Calculated properties

Compound, Space group, Case, Functional, Remark, Result
bixbyite In2O3, Ia-3, "Cl on O's site, charge +1, no free-carrier scattering, 1e20 defects/cm³", r²SCAN + T-matrix and Boltzmann transport, this method missed its lab check on dopants that give free carriers, lattice thermal conductivity at 300 K with defect scattering from the mass difference only 13.4 W/mK
AlN, -, "substitutional tin impurity at the aluminum site, +1 charge state, 1 × 10²⁰ defects per cm³, excluding scattering by free carriers, isotropic average", r²SCAN + T-matrix and Boltzmann transport, this method missed its lab check on dopants that give free carriers; the defect's scattering is probably a little low, LTC at 300 K with the defect modelled solely by changes in interatomic force constants 275 W/mK